With RPA, on RPBE's structures, we obtain for the (010) surface of NiPt3Ga (Cmcm) a RPA adsorption energy of H of -0.56 eV.
Calculations on the (001) face of tetragonal ThW2Si2C (P4/mmm, No. 123) (sites: 1) with RPA, on RPBE's structures yield a RPA adsorption energy of H of -0.72 eV.
Calculations on the (001) surface of FePd9Ga2 (P4/mmm) with RPA, on RPBE's structures yield a RPA adsorption energy of H of -0.37 eV.
Calculations on the (10-11) face of Chevrel-phase Mo3S4 (sites: 1) with RPA, on RPBE's structures yield a RPA adsorption energy of H of 0.13 eV, an E_ads^RPA(CO) of -1.05 eV and a ΔE_H* − ΔE_CO* at the RPA level of 1.19 eV.
With RPA, on RPBE's structures, we obtain for the (112) face of tetragonal AgCu2PTe4 (I-42m, No. 121) (sites: 1) (remark: relaxed again to a volume 9% larger than its try's) a RPA adsorption energy of H of -0.50 eV, a RPA adsorption energy of Cl of -0.49 eV and a RPA adsorption energy difference ΔE_H* − ΔE_Cl* of -0.01 eV.
Calculations on the (101) surface of NiSb2 (Pnnm) (sites: 1) with RPA, on RPBE's structures yield a RPA adsorption energy of H of 0.41 eV, a RPA adsorption energy of S of 0.18 eV and a RPA adsorption energy difference ΔE_H* − ΔE_S* of 0.23 eV.
With RPA, on RPBE's structures, we obtain for the (001) surface of TaWMo (Fmm2) (sites: 1) a RPA adsorption energy of H of -0.92 eV, a RPA adsorption energy of N of -1.97 eV and a RPA adsorption energy difference ΔE_H* − ΔE_N* of 1.05 eV.
With RPA, on RPBE's structures, we obtain for the (001) face of tetragonal NaNi4As3 (P4/mmm, No. 123) (sites: 1) a RPA adsorption energy of H of 0.06 eV.
Calculations on the (010) face of wurtz-stannite Cu2CdSiS4 (sites: 1) with RPA, on RPBE's structures yield a RPA adsorption energy of H of 1.55 eV.
Calculations on the (111) face of cubic BeAlB (F-43m, No. 216) (sites: 1) with RPA, on RPBE's structures yield a RPA adsorption energy of H of -0.44 eV, an E_ads^RPA(CO) of -0.58 eV and a ΔE_H* − ΔE_CO* at the RPA level of 0.14 eV.
Calculations on the (001) face of tetragonal TaPd6Pt (I4/mmm, No. 139) with RPA, on RPBE's structures yield a RPA adsorption energy of H of -0.41 eV, an E_ads^RPA(CO) of -1.46 eV and a ΔE_H* − ΔE_CO* at the RPA level of 1.05 eV.
With RPA, on RPBE's structures, we obtain for the (112) face of orthorhombic La2Pd2Ga (Immm, No. 71) (sites: 1) a RPA adsorption energy of H of -0.37 eV, an E_ads^RPA(CO) of -0.76 eV and a ΔE_H* − ΔE_CO* at the RPA level of 0.39 eV.
With RPA, on RPBE's structures, we obtain for the (001) face of orthorhombic GdNi2Ga (Pmma, No. 51) (sites: 1) a RPA adsorption energy of H of -0.29 eV, an E_ads^RPA(CO) of -0.32 eV and a ΔE_H* − ΔE_CO* at the RPA level of 0.03 eV.
Calculations on the (110) face of B2 TiRu (Pm-3m, No. 221) with RPA, on RPBE's structures yield a RPA adsorption energy of H of -0.93 eV.
With RPA, on RPBE's structures, we obtain for the (112) face of tetragonal SrPdSn3 (I4mm, No. 107) (sites: 1) a RPA adsorption energy of H of 0.17 eV, an E_ads^RPA(CO) of -0.38 eV and a ΔE_H* − ΔE_CO* at the RPA level of 0.55 eV.